DFT results

Formula  Space group  Case  Functional  Remark  Ionization energy [eV]  measured
SrAs2O6  P63/mcm  (10-11) surface, 5.9 Å film  r²SCAN+D3(BJ)  -  7.39  -
InGa5Te3Se3  -  neutral Se vacancy (site 1 of 3) in a sheet, 36-atom cell  GGA-PBEsol  doubtful  5.07  -
Cs2UO4  I4/mmm  (100) surface, 8.7 Å film  HSEsol  -  4.42  -
In4AlN5  I-4m2  (100) surface, 5.1 Å film  r²SCAN  doubtful: the cells may differ in a second way, such as a distortion that only some of them made, so their differences needn't come from the stated change  5.14  -
stishovite (SiO$_2$)  -  (101)-oriented surface, slab thickness = 9.0 Å  HSEsol  -  8.22  SiO2 (amorphous): ionisation energy 9.4 eV
monoclinic Na$_2$ZnPH(100) surface  P2$_1$/m, #11  slab thickness = 17.9 Å  DFT-LDA  -  2.17  -
monoclinic Sc$_2$Te$_3$(010) surface  C2/m, #12  slab thickness = 12.2 Å  GGA-PBEsol  -  4.86  -
HfZrSnS$_6$  -  ultrathin sheet  BLYP  -  6.44  -
monoclinic ordered GaSe$_{0.75}$S$_{0.25}$  C2/m, #12  ultrathin sheet, 3L  PBEsol+D3(BJ)  doubtful  5.38  -
KZnSb  P-6m2  (11-20) surface, 11.2 Å film  GGA-PBEsol  -  3.70  -
Ba$_2$CaTeO$_6$  -  (110) surface slab, ca. 12 Å thick  HSE  -  6.41  -
tetragonal ordered In$_{0.2}$Al$_{0.8}$Sb(100) surface  I-4m2, #119  slab thickness = 8.8 Å  MGGAC  -  5.45  -
orthorhombic CuMoO$_4$(110) surface  Cmcm, #63  slab thickness = 4.8 Å  r²SCAN  -  7.81  -
tetragonal LiAg$_3$Cl$_4$(100) surface  I-42m, #121  slab thickness = 11.6 Å  WC  -  7.38  -
hexagonal Sn(0001) surface  P6$_3$/mmc, #194  H-terminated 3.8 Å slab  r²SCAN  -  5.06  -
hexagonal ordered Cs$_{0.5}$Rb$_{0.5}$YSe$_2$(11-20) surface  P-6m2, #187  slab thickness = 10.4 Å  HSE  -  4.57  -
InP  -  (100) film, about 14 Å thick, with As for the outermost P  HISS  -  5.59  -
trigonal Y$_3$ScC$_2$Se$_2$(11-20) surface  P3m1, #156  slab thickness = 7.3 Å  GGA-PBEsol  -  3.57  -
rhombohedral ordered Ba$_{0.8}$Ca$_{0.2}$Te(11-20) surface  R-3m, #166  slab thickness = 7.2 Å  HSE  -  4.09  -
orthorhombic YTaO$_4$(110) surface  Pmn2$_1$, #31  slab thickness = 9.7 Å  TASK  doubtful: the cells may differ in a second way, such as a distortion that only some of them made, so their differences needn't come from the stated change  5.78  -
orthorhombic MgZn$_2$O$_3$(110) surface  C222$_1$, #20  slab thickness = 12.9 Å  r²SCAN  -  6.32  -
monoclinic K$_2$HOBr(010) surface  P2$_1$/m, #11  slab thickness = 4.2 Å  HSE  -  6.08  -
orthorhombic Sr$_3$Cu$_2$O$_5$(010) surface  Immm, #71  slab thickness = 3.9 Å  GGA-PBEsol  -  3.68  -
tetragonal NaLi$_2$CrO$_4$(100) surface  I-42m, #121  slab thickness = 5.0 Å  HSE  -  5.85  -
monoclinic CuIrS$_2$(110) surface  P2$_1$/m, #11  slab thickness = 12.2 Å  r²SCAN  -  5.41  -
ordered Hf$_{0.5}$Zr$_{0.25}$Ti$_{0.25}$Se$_2$  -  ultrathin sheet  HSE  -  6.03  -
monoclinic SbAlTe$_3$(010) surface  P2$_1$/m, #11  slab thickness = 6.1 Å  HSE12s  -  5.79  -
RbLi2F3  I4/mmm  (100) surface, 5.8 Å film  WC  -  6.61  -
orthorhombic MgHg$_2$Te$_3$(100) surface  Cmc2$_1$, #36  slab thickness = 20.6 Å  TM  -  5.28  -
monoclinic GeO$_2$(001) surface  C2/m, #12  slab thickness = 15.1 Å  r²SCAN  -  8.67  -
monoclinic Sr$_2$CdTeO$_6$(010) surface  C2/m, #12  slab thickness = 8.6 Å  r²SCAN+D4  -  6.27  -
BiIn$_2$SbTe$_6$  -  ultrathin sheet  HSE  doubtful  5.30  -